Computed values

formula; system; functional; remark; IR intensity per cell from the dynamic dipole normal to the surface [km/mol]
α-cristobalite SiO2(101) with 4.9 single silanols per nm²; "band of the C-C stretch of CH bonded to two C and Ru (the lower in wavenumber of 2 such; one mode per cell) at the reacting site after the step O-H* + RuCpEt(CO)2 → O-Ru(C5H5)(CO)2* + C2H6, 1.6 nm² cell"; r2SCAN+rVV10; "not checked against measurements; the product may have lower forms"; 0.9